Simulation summary

the reaction NH2* + O* → NH* + OH* on Al/Ru-terminated RuAl(110) | RPBE//rev-vdW-DF2 (remark: not checked against measurements) | reaction energy for separately adsorbed reactants and products 0.15 eV
CCCHCHO(a) → CCCHCO(a) + H(a) on the Rh(100) facet | rev-vdW-DF2 (remark: not checked against measurements) | reaction energy for separately adsorbed reactants and products 0.00 eV
IrO* + * → Ir* + O* on Ir(100), with * a surface site | RPBE//rev-vdW-DF2 (remark: this method puts whole depositions too far uphill) | reaction energy for separately adsorbed reactants and products 1.16 eV
bare InP(110), etch step *PH2 + *PH → *P + PH3(g) (PH3 forming from PH2 and a neighbouring PH; once the site has reacted with 3 HCl), 1.47 nm² cell | r²SCAN+rVV10 (remark: not checked against measurements; other bonds change too; the initial surface may have a lower form; the reference surface relaxed to a lower form) | E_rxn to the separated products, best site found 1.00 eV
dissociation of adsorbed CH₃C(CH₂)(CH₃)N into adsorbed CH₃C(CH₂)CH₃ and N on B-precovered Mo(110) (23.2 B atoms per nm²), 1.12 nm² of surface per periodic cell | r²SCAN+rVV10//rev-vdW-DF2 (remark: not checked against measurements) | reaction energy for separately adsorbed reactants and products -0.28 eV
Zr₂Al₂O₇ with an amorphous structure, reaction Zr-O + HBr → Zr-Br + H-O of one molecule with one Zr-O bond, one typical site: 2.17 Å bond, attacked Zr with 8 O neighbors, leaving O with 1 Al and 2 Zr neighbors, angles to the bond 97° and 112° | rev-vdW-DF2 on r²SCAN+rVV10 geometries (remark: the same calculation in r2SCAN+rVV10 missed its lab check on reaction energies; a learned potential made the glass; other bonds change too; the search is unsure in glasses with a metal; the molecule splits at another bond first; the attacked bond doesn't fully break) | ΔE_rxn (vs. free molecule + empty glass, negative = favourable) 2.38 eV
the reaction HI* → H* + I* on Si-terminated IrSi(011) (axes b < a < c) precovered with 8.9 I per nm², 1.57 nm² cell | RPBE//rev-vdW-DF2 (remark: not checked against measurements; the layer rearranges into a higher form than its reference, and a lower one may exist) | reaction energy for separately adsorbed reactants and products 0.61 eV
formation of SiH₃SiH₂* and H* from Si₂H₆* on the Ni/Si-terminated NiSi(111) slab with Cl preadsorbed at an areal density of 6.9 nm⁻², 1.16 nm² of surface per periodic cell | optB88-vdW//rev-vdW-DF2 (remark: not checked against measurements; the layer rearranges into a higher form than its reference, and a lower one may exist) | reaction energy for separately adsorbed reactants and products -0.19 eV
reaction HF* → F* + H* on Si-terminated PtSi(011) (axes b < a < c) precovered with 5.7 F per nm², 1.58 nm² of surface per periodic cell | rev-vdW-DF2 (remark: not checked against measurements; the surface itself rearranges; the layer rearranges into a lower form than its reference; an adsorbed state may be short-lived) | reaction energy for separately adsorbed reactants and products -0.41 eV
La₂O₃ with an amorphous structure, reaction La-O + H2 → La-H + H-O of one molecule with one La-O bond, min. found across such bonds | r²SCAN on r²SCAN+rVV10 geometries (remark: the same calculation in r2SCAN+rVV10 missed its lab check on reaction energies; a learned potential made the glass; the search is unsure in glasses with a metal; the attacked bond doesn't fully break) | ΔE_rxn (vs. free molecule + empty glass, negative = favourable) -0.70 eV
HfF₄(100) slab, ligand transfer F* + SiI4 → I* + SiFI3, which hands I to a top Hf atom (originally bonded to 6 F), simulation cell with a 1.52 nm² cross-section parallel to the surface | rev-vdW-DF2//r²SCAN+rVV10 (remark: not checked against measurements; the product has a lower form) | energy of reaction between the separated reactants and the separated products 0.33 eV | energy to desorb the gaseous product 0.66 eV
amorphous SiO_x (x = 1.75) in a supercell of composition Si₄₀O₇₀, reaction Si-Si + HBr → Si-Br + H-Si of one molecule with one Si-Si bond, one bond selected for low TS energy, r = 2.32 Å, CN(attacked Si) = 3 O + 1 Si, CN(leaving Si) = 3 O + 1 Si, angles to the bond at the leaving atom 104°, 114° and 115° | r²SCAN+rVV10 (remark: this method missed its lab check on reaction energies; the glass is a bond-switching model; other bonds change too) | ΔE_rxn (vs. free molecule + empty glass, negative = favourable) 0.11 eV
NH₃* dissociating to NH₂* + H* on Ru(101̄5) at 1.2 chd/nm², 1.69 nm² cell, chd: 1,3-cyclohexadiene | optB88-vdW//rev-vdW-DF2 (remark: not checked against measurements) | reaction energy for separately adsorbed reactants and products -0.60 eV
adsorbed HCHO → adsorbed HCO + adsorbed H on η2-CuAl(001) with Al/Cu termination, lattice axes labelled so that b < c < a | optB88-vdW//rev-vdW-DF2 (remark: not checked against measurements) | reaction energy for separately adsorbed reactants and products 0.66 eV
α-cristobalite SiO₂(101) terminated by 4.9 non-geminal single silanol groups per nm², reaction O-Ni(C5H5)* + H2S → O-Ni(SH)* + CpH (co-reactant's ligand exchange; following O-H* + NiCp2 → O-Ni(C5H5)* + CpH; the grafted Ni is bonded to one O of the surface), cell cross-section 1.63 nm² parallel to the surface | HSE06-D3(BJ)//r²SCAN+rVV10 (remark: not checked against measurements) | E(separated products) − E(separated reactants) 0.44 eV | E(separated products, best site found) − E(separated reactants) 0.27 eV | ΔE_rxn from the separated reactants to the adsorbed products, prior to desorption -0.20 eV | desorption energy of the volatile product 0.65 eV
dissociation of adsorbed cyclo[C(CH₃)(SiH₂)CHCHCHCH] into adsorbed cyclo[C(CH₃)(SiH)CHCHCHCH] and adsorbed H on the Si-terminated ZrSi₂(021) slab (axis convention c < a < b) | r²SCAN+rVV10//rev-vdW-DF2 (remark: not checked against measurements) | reaction energy for separately adsorbed reactants and products -0.33 eV